[r2SCAN on r2SCAN+rVV10 geometries] bare Cu2O(111), surface Cu atom (bonded to O, and to Cl of the adsorbate; 0.6 Å below the adsorbate-free surface's top heavy atom) beside reacted Si2Cl6 (split into Cl4Si2 (on Cu and O) and 2 × Cl (on Cu)), coverage 0.81 per nm² (remark: another termination may be more stable; the surface is metastable, as it has a lower form; other products may be lower): Bader charge of Cu (ground state) = 0.52 e, Bader charge of Cu (with the core hole, counting its charge) = 1.07 e